First-principles data

## La2Pt3AgGe4 (P-4m2), neutral Pt vacancy (4-fold site), 30-atom cell
r2SCAN+SOC results
electronic DOS in a window of about ±0.4 eV centered on the Fermi energy: 0.406 states/eV per atom

## Bi2La4AsTe (P2/m)
MACE-MPA-0 (machine-learned potential) results
volume: 34.4 Å³/atom

## ZnSiO3 (Ibam), Zn-site Co (Co_Zn), 1-in-8 replacement
GGA-PBEsol results
total magnetization of the cell: 3 Bohr magnetons
largest on-site spin moment: 2.436 Bohr magnetons

## Gd2Ge2O7(110) (C2/m), d_slab = 16.6 Å
SCAN+rVV10 results
net magnetic moment μ: 1.27 μB/atom

## CoSnMgF6(11-20) (P312), d_slab = 10.6 Å
HSE06 results
remark: doubtful: two programs disagree under PBEsol
computed band-gap energy: 4.79 eV

## Sr5Cu2O8 (I4/mmm)
HSE06 results
computed largest energy gap near the Fermi level: 2.029 eV
computed energy gap between occupied and unoccupied states: 2.029 eV

## RuTiPb2O6 (Pm)
HSE06+D3 results
remark: doubtful: the cell and its end members may not have kept one structure
alloy formation enthalpy from the P21/m parent compounds PbRuO3 and PbTiO3: 32.22 meV/atom

## K2SnTeO6 (R3), neutral K interstitial, 40-atom cell, from the pure elements
AM05 results
remark: doubtful: it includes the strain energy of another functional's geometry
E_form: 0.10 eV